Task: estimate the GGA-PBEsol result for monoclinic Co3 Ni3 S3 Sn4 Te1 in Cm (-1.6% strain applied along the [010] axis).
Answer: D(E) averaged from about 0.4 eV below to about 0.4 eV above EF 0.650 states/eV per atom, total energy per atom referenced to zero strain 1.526 meV/atom and σ (uniaxial, tension positive) -1.991 GPa

Q: What does rSCAN give for trigonal ordered ReS0.75Se0.5Te0.75 in P3m1?
A: The D(E) averaged from about 0.4 eV below to about 0.4 eV above EF is 0.732 states/eV per atom.

Q: What does GGA-PBE give for rhombohedral Al1 Co8 Mo3 in R3m?
A: The D(E) averaged from about 0.4 eV below to about 0.4 eV above EF is 1.464 states/eV per atom, the spin polarisation near the Fermi level is -22.09 % and the maximum local spin moment is 0.981 μB.

Q: What does RPBE give for orthorhombic Fe4 O12 Te1 W1 in Cmmm?
A: The D(E) averaged from about 0.4 eV below to about 0.4 eV above EF is 0.430 states/eV per atom, the spin polarisation near the Fermi level is -62.70 % and the maximum local spin moment is 1.030 μB.

Q: What does GGA-PBEsol give for hexagonal Ge3 Ti5 in P6_3/mcm ((0001) in-plane biaxial strain of -2%)?
A: The D(E) averaged from about 0.4 eV below to about 0.4 eV above EF is 0.738 states/eV per atom, the total energy per atom referenced to zero strain is 17.06 meV/atom and the average in-plane stress (σxx + σyy)/2 (tensile > 0) is -8.157 GPa.

Q: What does LDA (VWN) give for CoPtNi2Si4 in P21/m (+1.6% biaxial strain in the (001) plane)?
A: The D(E) averaged from about 0.4 eV below to about 0.4 eV above EF is 0.311 states/eV per atom.

Q: What does GGA-PBE give for hexagonal Al3 N8 V3 in P-6 (uniaxial [1-100] strain of +1.6%, laterally clamped) (remark: doubtful)?
A: The D(E) averaged from about 0.4 eV below to about 0.4 eV above EF is 0.165 states/eV per atom.

Task: estimate the GGA-PBEsol result for monoclinic Fe1 Zn13 in C2/m.
Answer: D(E) averaged from about 0.4 eV below to about 0.4 eV above EF 0.296 states/eV per atom

Q: What does GGA-PBEsol give for monoclinic ordered Pt2Ge0.25Si0.75 in P2/m ((001) in-plane biaxial strain of +0.5%)?
A: The D(E) averaged from about 0.4 eV below to about 0.4 eV above EF is 0.266 states/eV per atom, the total energy per atom referenced to zero strain is 0.865 meV/atom and the average in-plane stress (σxx + σyy)/2 (tensile > 0) is 1.730 GPa.

Q: What does GGA-PBE give for orthorhombic Ni3 Pt1 Si4 in Cmc2_1 (+0.8% strain applied along the [010] axis)?
A: The D(E) averaged from about 0.4 eV below to about 0.4 eV above EF is 0.306 states/eV per atom, the total energy per atom referenced to zero strain is 0.418 meV/atom and the σ (uniaxial, tension positive) is 1.386 GPa.

Q: What does r²SCAN+rVV10 give for trigonal I1 P1 Ta1 in P3m1 (remark: doubtful)?
A: The D(E) averaged from about 0.4 eV below to about 0.4 eV above EF is 0.487 states/eV per atom.

Task: estimate the GGA-PBE result for trigonal ordered Mo2Se0.75Te0.25 in P3m1.
Answer: D(E) averaged from about 0.4 eV below to about 0.4 eV above EF 0.748 states/eV per atom

Q: What does GGA-PBE give for monoclinic ordered Ta0.25Nb0.75Se2 in P2/m?
A: The D(E) averaged from about 0.4 eV below to about 0.4 eV above EF is 0.513 states/eV per atom.

Q: What does r²SCAN give for cubic Co1 O4 Ti2 in Fd-3m?
A: The D(E) averaged from about 0.4 eV below to about 0.4 eV above EF is 0.445 states/eV per atom, the spin polarisation near the Fermi level is -81.98 % and the maximum local spin moment is 2.436 μB.

Task: estimate the DFT-LDA result for Sr3Fe2O6 in I4/mmm (remark: doubtful).
Answer: D(E) averaged from about 0.4 eV below to about 0.4 eV above EF 0.513 states/eV per atom

Task: estimate the WC result for monoclinic C6 Nb1 Ta2 W3 in Cm.
Answer: D(E) averaged from about 0.4 eV below to about 0.4 eV above EF 0.497 states/eV per atom